DFT results

Calculations on Cu on Pd(100) (strain −2%, substrate temperature 380 K, deposition rate 0.5 ML/s) with GGA-PBE yield a step-edge descent barrier of 0.487 eV.

Calculations on Ag on Ag(100) at +2% strain, at 250 K and 0.1 ML/s with VASP (PBE) yield a step-edge descent barrier of 0.600 eV, a log10 of the number of islands per cm² of 12.78, a bare area fraction of the seed at θ = 1 ML of 30.4 % and an atoms entering the seed layer via the exchange mechanism of 0.0 %.

With GGA-PBE, we obtain for Ag on Pd(100) (strain +2%, substrate temperature 405 K, deposition rate 100 ML/s) a step-edge descent barrier of 0.493 eV.

Calculations on Au on Pd(100) at −2% strain, at 318 K and 0.05 ML/s with VASP (PBE) yield a step-edge descent barrier of 0.488 eV, a log10 of the number of islands per cm² of 12.54, a bare area fraction of the seed at θ = 1 ML of 3.53 % and an atoms entering the seed layer via the exchange mechanism of 0.0 %.